DFT results

Compound; System; Functional; Remark; Calculated band gap (counting any defect levels) [eV]
polar orthorhombic (Pca21) ZrO₂ with Gd on 6.25% of the cation sites and compensating vacancies on 1.56% of the O sites; epitaxially strained to the (111) plane of the polar phase at +1% biaxial strain, in its own lowest-energy orientation, single Zr₃₀Gd₂O₆₃ SQS; r2SCAN; "not checked against measurements; 4f levels left out"; 3.99
layered hexagonal (held flat) Al0.75Sc0.25N with Gd on 8.33% of the cation sites; stress-free, one quasi-random Al32Sc12Gd4N48 cell; r2SCAN+rVV10; "the same calculation in HSE06 missed its lab check; 4f levels left out"; 1.87